Simulation summary

When a neutral vacant Ge site (site 3 of 11) in Ge11Si (space group P1, No. 1) (supercell of 24 atoms, under silicon-rich conditions) is calculated with PET-MAD-S 1.6 (machine-learned potential), the formation energy is 3.08 eV.